Simulation summary

* *RuF₅ + *H → *RuF₄ + *HF on the mixed Al/Ru-terminated RuAl(110) surface: rev-vdW-DF2 (remark: this method puts whole depositions too far uphill) ΔEr (each adsorbed species calculated separately) 0.24 eV
* interstitial H in amorphous In-Sn-Zn oxide (In:Sn:Zn = 4:1:1), 150-atom sample no. 2: r²SCAN + transition-state theory (remark: a learned potential made the glass; the activation energy is too high, to judge by measurements on In-Ga-Zn oxides) Ea from an Arrhenius fit of the defect diffusivity over 100–400 °C, charge state +1 1.00 eV, log₁₀(D₀ / cm² s⁻¹) for charge state +1, 100–400 °C -2.1
* gallium(III) nitride, complex formed by a nitrogen vacancy and tin substituting for gallium (V_N–Sn_Ga), charge +1, spin 1/2, about C1 symmetry, nucleus: Ga with 4 N at 1.93 to 1.95 Å, 6.51 Å from the atom with the most spin: DD-PBE0 on HSE06 geometries (remark: the isotropic part lacks core polarization) ⁶⁹Ga isotropic hyperfine coupling 50.3 MHz, axial hyperfine coupling constant b of ⁶⁹Ga (with A∥ = a + 2b) 2.24 MHz
* amorphous Ga-Zn oxide (Ga:Zn = 1:5), O atom (bonded to 4 Zn; 2.66 Å from the defect) at an O vacancy with one H 2.1 Å away (charge -1; as H on metal; the missing O was bonded to 1 Ga and 2 Zn; the metals nearest to the vacant site are Ga at 1.4 Å, Zn at 1.7 Å, Zn at 1.7 Å, Zn at 2.9 Å and Ga at 3.2 Å): DFT-r2SCAN (remark: such values missed their lab check; a learned potential made the glass; metals trap two of the electrons, and in HSE06 such forms are almost never as stable as charge +1) ¹⁷O quadrupole coupling constant (C_Q) -1.88 MHz, EFG asymmetry parameter η 0.52
* one Re atom on free-standing monolayer 1T-PtS2 with one S vacancy in the upper face, where it lands from above: r²SCAN+rVV10 (remark: this method missed its lab check) out-of-plane position relative to the sheet center plane 1.36 Å
* cubic diamond (carbon), complex formed by a lattice vacancy and a substitutional oxygen atom (V_C–O_C), net magnetization 0 μB (q = +2), 1 μB (q = +1): DFT-HSE06 (remark: may be a broken-symmetry spin state; such energies were too low in their lab check) Eem^vert (e⁻ capture, initial q = +2) 4.86 eV, vertical photoionization energy for electron emission from charge state +1 5.10 eV, vertical photoluminescence energy for hole capture at charge +1 0.20 eV, vertical photoionization energy for hole emission from charge state +2 0.43 eV
* amorphous Ga-Zn oxide (Ga:Zn = 1:2), 11 non-hydroxyl O atoms (those within 4 Å of the defect) at interstitial H (charge -1; as a hydroxyl; nearest metals Zn at 2.3 Å, Zn at 2.4 Å, Zn at 2.4 Å, Zn at 2.7 Å and Ga at 2.9 Å): DFT-r2SCAN (remark: not checked against measurements; a learned potential made the glass; it may ionize in a larger cell; metals trap two of the electrons, and in HSE06 such forms are almost never as stable as charge +1; includes a lasting rearrangement of the glass; without the cell's charged background, about 0.2 eV higher per unit of positive charge) initial-state contribution to the mean oxygen 1s binding-energy shift from the same atoms in the absence of the defect -0.02 eV
* wurtzite BeO (P63mc), interstitial Ni, in the lowest form on its migration path: DFT-r2SCAN (remark: a rival form or path lies close; not checked against measurements) minimum principal component of the elastic dipole tensor for q = 0 (positive = expansive) 18.5 eV, intermediate eigenvalue of the elastic dipole tensor in charge state 0 (positive for lattice expansion) 26.0 eV, P1 in the 0 charge state (elastic dipole principal values ordered P1 ≥ P2 ≥ P3, positive for dilatation of the crystal) 28.0 eV